DFT results

r2SCAN meta-GGA predicts that NaMgN [P63/mmc] has a density of 2.35 g/cm³, an energy above competing phases of 230 meV/atom and a cohesive energy of 2.83 eV/atom.
r2SCAN meta-GGA predicts that Li₂CoO₂ [P-4m2] has a density of 3.70 g/cm³, an energy above competing phases of 116 meV/atom and a cohesive energy of 4.32 eV/atom.
r2SCAN meta-GGA gives Y₃Cu₂BeAl₃ [P-62m] a density of 4.76 g/cm³, an energy above competing phases of 23 meV/atom, a cohesive energy of 4.29 eV/atom and a states at Fermi level of 0.34 per eV per atom.
r2SCAN+U predicts that V₂F₅ [C2/c] has a density of 3.72 g/cm³ and an energy above competing phases of 49 meV/atom.
r2SCAN+U gives CoCr₂O₈ [P-1] a density of 3.32 g/cm³ and an energy above competing phases of 143 meV/atom.
r2SCAN+D4 gives PtS [P42/mmc] a density of 10.20 g/cm³ and an energy above competing phases of -119 meV/atom. Experiment gives it a density of 10.04 g/cm³ (298 K).
r2SCAN meta-GGA gives TiVBe4 [P-3m1] a density of 3.59 g/cm³, an energy above competing phases of 7 meV/atom, a cohesive energy of 4.33 eV/atom and a states at Fermi level of 0.45 per eV per atom.
r2SCAN meta-GGA predicts that NaVH₄ [P4/nmm] has a density of 2.51 g/cm³, a cohesive energy of 2.66 eV/atom and a states at Fermi level of 0.128 per eV per atom.
r2SCAN meta-GGA gives KCaP [P6₃/mmc] a density of 2.42 g/cm³, an energy above competing phases of 114 meV/atom and a cohesive energy of 2.96 eV/atom.
r2SCAN meta-GGA gives MgNi₂ [P6₃/mmc] a density of 6.11 g/cm³, an energy above competing phases of -63 meV/atom, a cohesive energy of 3.84 eV/atom and a states at Fermi level of 1.05 per eV per atom.
r2SCAN meta-GGA predicts that MoF3 [P4/mmm] has a density of 3.68 g/cm³ and a cohesive energy of 4.64 eV/atom. Measurements on MoF3 (VF3 type, rhombohedral, R-3c) find a density of 4.64 g/cm³ (powder, directly observed density, not X-ray).
r2SCAN meta-GGA predicts that LaIrGe₂Si [Imm2] has a density of 8.64 g/cm³, an energy above competing phases of 4 meV/atom, a cohesive energy of 5.51 eV/atom and a states at Fermi level of 0.28 per eV per atom.
r2SCAN meta-GGA predicts that HfNb₃BeB₃ [Pmm2] has a density of 8.47 g/cm³, a cohesive energy of 6.67 eV/atom and a states at Fermi level of 0.40 per eV per atom.
r2SCAN meta-GGA gives strontium hexafluorozirconate (SrZrF₆) [Fm-3m] a density of 2.79 g/cm³, an energy above competing phases of 58 meV/atom and a cohesive energy of 5.70 eV/atom.
DFT (PBE) predicts that Mg₄Fe₇Ge₆ [Im-3m] has a density of 6.19 g/cm³, an energy above competing phases of 84 meV/atom, a cohesive energy of 3.79 eV/atom and a states at Fermi level of 0.84 per eV per atom.
DFT (PBE) gives KGdZnS3 [Cmcm] a density of 3.83 g/cm³, an energy above competing phases of 21 meV/atom and a cohesive energy of 3.99 eV/atom.